First-principles data

compound & symmetry & case & method & result \\
\hline
tetragonal ordered Hf₀.₈Zr₀.₂N & #87 & - & r2SCAN meta-GGA & least plasma energy over polarisations 7.62 eV; ratio of the second-greatest to the greatest of the three principal plasma energies 0.86; share of sunlight that a flat surface absorbs 9 %; transmittance of daylight through a film 10 nm thick 60 %; plasmonic quality −ε1/ε2 at 633 nm 8.96; reflectance at 633 nm 95 % \\
AlCTi₂ MAX phase & - & wavelength: 555, thickness: 200 & DFT (PBEsol) & least plasma energy over polarisations 2.13 eV; ratio of the second-greatest to the greatest of the three principal plasma energies 1; reflectance at 555 nm 44 %; plasmonic quality −ε1/ε2 at 555 nm 0.00; lightness L* 73; redness a* -3 \\
3R-tantalum(IV) sulfide & #160 & - & r2SCAN meta-GGA & least plasma energy over polarisations 0.60 eV; ratio of the second-greatest to the greatest of the three principal plasma energies 1; share of sunlight that a flat surface absorbs 69 %; transmittance of daylight through a film 10 nm thick 72 %; plasmonic quality −ε1/ε2 at 633 nm 0.00; reflectance at 633 nm 22 % \\
rhombohedral ordered Hf₀.₇₅Ti₀.₂₅N & #166 & - & r2SCAN meta-GGA & least plasma energy over polarisations 6.61 eV; ratio of the second-greatest to the greatest of the three principal plasma energies 1; share of sunlight that a flat surface absorbs 14 %; transmittance of daylight through a film 10 nm thick 61 %; plasmonic quality −ε1/ε2 at 633 nm 5.56; reflectance at 633 nm 92 % \\
hexagonal GeN₃Ti₄ & #194 & wavelength: 633, thickness: 10 & DFT (PBEsol) & least plasma energy over polarisations 3.94 eV; ratio of the second-greatest to the greatest of the three principal plasma energies 1; reflectance at 633 nm 70 %; plasmonic quality −ε1/ε2 at 633 nm 0.562; lightness L* 86; redness a* -4 \\
cubic AlNiTm₄ & #216 & wavelength: 365, thickness: 10 & r2SCAN meta-GGA & least plasma energy over polarisations 1.79 eV; ratio of the second-greatest to the greatest of the three principal plasma energies 1; reflectance at 365 nm 55 %; plasmonic quality −ε1/ε2 at 365 nm 0.54; lightness L* 78; redness a* -1 \\
orthorhombic titanium(III) oxyfluoride & #59 & - & r2SCAN meta-GGA & least plasma energy over polarisations 0.54 eV; ratio of the second-greatest to the greatest of the three principal plasma energies 0.40; share of sunlight that a flat surface absorbs 50 %; transmittance of daylight through a film 10 nm thick 71 %; plasmonic quality −ε1/ε2 at 633 nm 0.38; reflectance at 633 nm 57 % \\
cubic Al₃Se₄ & #215 & wavelength: 633, thickness: 10 & DFT (PBEsol) & least plasma energy over polarisations 3.93 eV; ratio of the second-greatest to the greatest of the three principal plasma energies 1; width of the clear window above the lowest plasmon 1.11 eV; reflectance at 633 nm 4 %; plasmonic quality −ε1/ε2 at 633 nm 0.00; lightness L* 38 \\
Y2AgAl3 & Cm & wavelength: 633, thickness: 10 & DFT (PBEsol) & least plasma energy over polarisations 2.90 eV; ratio of the second-greatest to the greatest of the three principal plasma energies 0.81; reflectance at 633 nm 50 %; plasmonic quality −ε1/ε2 at 633 nm 0.00; lightness L* 75; redness a* 0.00 \\
trigonal CSe₂Y₃ & #164 & - & r2SCAN meta-GGA & least plasma energy over polarisations 3.69 eV; ratio of the second-greatest to the greatest of the three principal plasma energies 1; share of sunlight that a flat surface absorbs 60 %; plasmonic quality −ε1/ε2 at 1550 nm 3.98; reflectance at 1550 nm 90 %; contrast of the reflectance between polarisations at 1550 nm 3 points \\
tetragonal Ni₇Ti₆ & #139 & wavelength: 633, thickness: 10 & r2SCAN meta-GGA & least plasma energy over polarisations 1.73 eV; ratio of the second-greatest to the greatest of the three principal plasma energies 0.99; reflectance at 633 nm 40 %; plasmonic quality −ε1/ε2 at 633 nm 0.00; lightness L* 73; redness a* -2 \\
monoclinic C₃Cr₂Ta₂ & #12 & wavelength: 555, thickness: 200 & DFT (PBEsol) & least plasma energy over polarisations 2.28 eV; ratio of the second-greatest to the greatest of the three principal plasma energies 0.86; reflectance at 555 nm 50 %; plasmonic quality −ε1/ε2 at 555 nm 0.00; lightness L* 76.3; redness a* 4 \\